Within harmonic transition-state theory on RPBE//rev-vdW-DF2, BBB* → B2* + B* on the Si-terminated NbSi2(10-12) surface (remark: the surface itself rearranges; the saddle has no imaginary mode on a rigid slab) is found to have a log10 of the forward rate constant in s⁻¹ (200 °C) of 8.2, a log10 of the forward rate constant in s⁻¹ (300 °C) of 9.1 and a log10 of the forward rate constant in s⁻¹ (400 °C) of 9.6.

Within DD-PBE0 on HSE06 geometries, interstitial As in diamond cubic Si (space group Fd-3m) (charge 0, spin 1/2, about Cs symmetry, nucleus: Si with 1 As at 2.27 Å and 3 Si at 2.31 to 2.36 Å, 2.27 Å from the atom with the most spin) (remark: the isotropic part lacks core polarization) is found to have an isotropic ²⁹Si hyperfine coupling a of 10.3 MHz and an axial ²⁹Si hyperfine coupling b (A∥ = a + 2b) of 0.68 MHz.

An O atom (bonded to 1 In and 2 Ga; to 2 In and 2 Ga without the defect; 3.87 Å from the defect) at interstitial H (charge -1; as a hydroxyl; nearest metals Ga at 2.4 Å, Ga at 2.4 Å, In at 2.6 Å, In at 2.7 Å and In at 2.9 Å) in amorphous InGaZnO4 quenched at 3 K/ps was studied in LAK on r2SCAN geometries (remark: such values missed their lab check; a learned potential made the glass; metals trap two of the electrons, and in HSE06 such forms are almost never as stable as charge +1), where its quadrupole coupling C_Q of ¹⁷O equals -4.44 MHz.

Within RPBE + harmonic transition-state theory on rescaled r2SCAN geometries and vibrations, oxygen interstitial migration in hafnium mononitride (space group No. 225) (remark: not checked against measurements; most of the impurity would be trapped at vacancies, so a measured diffusivity would be lower) is found to have a log10 of the diffusivity in m²/s (100 °C) of -35.4, a log10 of the diffusivity in m²/s (400 °C) of -22.2, a log10 of the diffusivity in m²/s (800 °C) of -16.0, an activation energy of diffusion (Arrhenius slope at 400 °C) of 2.20 eV and a log10 of the diffusion prefactor D0 in m²/s (400 °C) of -5.7.